Computed values

compound	symmetry	case	theory	remark	result
(010)-oriented orthorhombic Mo1 Nb1 W2 surface	Immm	4.5 Å thick	HISS	-	DOS within ~0.2 eV of E_F 0.886 states/eV per atom
(110)-oriented tetragonal Cu1 Hf1 Pd1 surface	I4mm	14.3 Å thick	DFT-PBEsol	doubtful	DOS within ~0.2 eV of E_F 0.459 states/eV per atom
(010)-oriented monoclinic Cu4 Y3 Zn2 surface	C2/m	8.5 Å thick	r2SCAN+rVV10	-	DOS within ~0.2 eV of E_F 0.644 states/eV per atom
trigonal C2 Mo1 V1	P-3m1	-	hybrid DFT (HSE06)	-	DOS within ~0.2 eV of E_F 0.557 states/eV per atom; ⟨v_F⟩ 4.003 10⁵ m/s
(101)-oriented tetragonal Al5 Ta1 Ti4 surface	P4/mmm	8.3 Å thick	AM05	-	DOS within ~0.2 eV of E_F 1.031 states/eV per atom
URuB4	Cmmm	(010) surface, 4.7 Å film	HISS	-	DOS within ~0.2 eV of E_F 0.226 states/eV per atom
(11-20)-oriented rhombohedral Co1 Ni3 Pd3 surface	R3m	5.2 Å thick	DFT (r2SCAN)	-	DOS within ~0.2 eV of E_F 0.776 states/eV per atom; spin polarization around the Fermi energy -58.24 %; largest atomic spin magnetic moment 2.125 Bohr magnetons
tetragonal Ag1 Ca2 Y1	P4mm	-	DFT (r2SCAN)	-	DOS within ~0.2 eV of E_F 0.977 states/eV per atom; ⟨v_F⟩ 2.891 10⁵ m/s
HfZrAg	P4/mmm	(110) surface, 4.5 Å film	r2SCAN+SOC	-	DOS within ~0.2 eV of E_F 1.256 states/eV per atom
hexagonal N1 Sn1 Y2	P63/mmc	-	vdW-DF3-opt2	-	DOS within ~0.2 eV of E_F 0.305 states/eV per atom
(010)-oriented orthorhombic La2 Rh1 Sn4 surface	Amm2	11.5 Å thick	DFT-PBEsol	doubtful: the cell's symmetry or starting geometry may have kept it from a lower structure	DOS within ~0.2 eV of E_F 0.767 states/eV per atom
(10-10)-oriented hexagonal Ni1 Sc1 Ti1 surface	P-62m	9.1 Å thick	DFT (r2SCAN)	-	DOS within ~0.2 eV of E_F 0.980 states/eV per atom
(10-10)-oriented trigonal dihafnium nitride surface	P-3m1	11.1 Å thick	DFT (r2SCAN)	-	DOS within ~0.2 eV of E_F 0.853 states/eV per atom
monoclinic Ni2 Pd1 Sn4	C2/m	-	BEEF-vdW	-	DOS within ~0.2 eV of E_F 0.385 states/eV per atom
Ir5Pt	P4/mmm	(110) surface, 7.7 Å film	r2SCAN+SOC	doubtful	DOS within ~0.2 eV of E_F 1.336 states/eV per atom
Zr2PdAl	P4/mmm	(110) surface, 4.2 Å film	HSE12s	-	DOS within ~0.2 eV of E_F 1.048 states/eV per atom
tetragonal Ge1 Ti1 Zr1	I4/mmm	-	r2SCAN+SOC	-	DOS within ~0.2 eV of E_F 0.939 states/eV per atom
tetragonal C3 Hf4 N1	P4/mmm	-	rev-vdW-DF2	-	DOS within ~0.2 eV of E_F 0.173 states/eV per atom
(110)-oriented cubic Mn1 Rh1 Te1 surface	F-43m	8.6 Å thick	DFT-PBEsol	-	DOS within ~0.2 eV of E_F 0.465 states/eV per atom; spin polarization around the Fermi energy 89.02 %; largest atomic spin magnetic moment 3.925 Bohr magnetons
TaAlN2	P3m1	-	DFT-PBEsol	-	DOS within ~0.2 eV of E_F 0.501 states/eV per atom; ⟨v_F⟩ 3.161 10⁵ m/s; Hill-averaged shear modulus G_H 73.44 GPa; Young's modulus (Voigt–Reuss–Hill average) 197.7 GPa; second-order elastic constant C11 322.5 GPa; second-order elastic constant C12 121.0 GPa
CoAgCu4	P4mm	-	hybrid DFT (HSE06)	-	DOS within ~0.2 eV of E_F 0.292 states/eV per atom; spin polarization around the Fermi energy -25.43 %
Ti3Mo2Zn	-	(101) film, about 9 Å thick ({310} on the underlying cubic axes), with V for the outermost Ti	DFT (r2SCAN)	-	DOS within ~0.2 eV of E_F 1.015 states/eV per atom
Ta2Co3Au2	R-3m	(0001) surface, 19.9 Å film	DFT (LDA)	-	DOS within ~0.2 eV of E_F 0.872 states/eV per atom
V3Cr2	I4/mmm	(001) surface, 14.5 Å film	optB86b-vdW	-	DOS within ~0.2 eV of E_F 1.104 states/eV per atom